DFT (r2SCAN) gives Cu7Ge3 (C2/m) a density ρ of 8.62 g cm⁻³, a decomposition energy (negative if stable) of 87 meV atom⁻¹, a cohesive energy of 3.80 eV per atom and a Fermi-level density of states of 0.29 per eV per atom.
DFT (r2SCAN) gives Ag2SrGeSe4 (I-4) a density ρ of 4.93 g cm⁻³, a decomposition energy (negative if stable) of 113 meV atom⁻¹ and a cohesive energy of 3.37 eV per atom.
DFT (r2SCAN) predicts that BaGeTeO6 (P312) has a density ρ of 5.45 g cm⁻³, a decomposition energy (negative if stable) of -58 meV atom⁻¹ and a cohesive energy of 4.75 eV per atom.
DFT (r2SCAN) gives InHo2Se (P4/nmm) a density ρ of 8.36 g cm⁻³, a decomposition energy (negative if stable) of 154 meV atom⁻¹ and a Fermi-level density of states of 0.65 per eV per atom.
hybrid DFT (HSE06) gives Sr3Ti6SnO16 (P1) (no spin) a density ρ of 4.42 g cm⁻³.
DFT (r2SCAN) predicts that Cd4Te3Se (Pmm2) has a density ρ of 5.64 g cm⁻³, a decomposition energy (negative if stable) of 8 meV atom⁻¹ and a cohesive energy of 2.31 eV per atom.
DFT (r2SCAN) gives TcCo5Ga2 (I4/mmm) a density ρ of 9.25 g cm⁻³, a decomposition energy (negative if stable) of 98 meV atom⁻¹, a cohesive energy of 4.47 eV per atom and a Fermi-level density of states of 0.51 per eV per atom.
DFT (r2SCAN) predicts that ThY5N4 (C2/m) has a density ρ of 6.43 g cm⁻³, a decomposition energy (negative if stable) of 114 meV atom⁻¹, a cohesive energy of 6.02 eV per atom and a Fermi-level density of states of 0.40 per eV per atom.
r²SCAN+rVV10 predicts that Ag2CuSbTe4 (I-42m) has a density ρ of 6.16 g cm⁻³, a decomposition energy (negative if stable) of 78 meV atom⁻¹, a cohesive energy of 2.92 eV per atom and a Fermi-level density of states of 0.32 per eV per atom.
DFT (r2SCAN) gives ζ-Ta4C3 (R-3m) a density ρ of 14.68 g cm⁻³, a cohesive energy of 8.52 eV per atom and a Fermi-level density of states of 0.20 per eV per atom.
DFT (r2SCAN) gives Nb3Cr2O12 (P21212) a density ρ of 3.58 g cm⁻³, a decomposition energy (negative if stable) of 224 meV atom⁻¹ and a cohesive energy of 5.89 eV per atom.
r²SCAN+U gives Gd2V2O7 (P-1) a density ρ of 6.14 g cm⁻³ and a decomposition energy (negative if stable) of 80 meV atom⁻¹.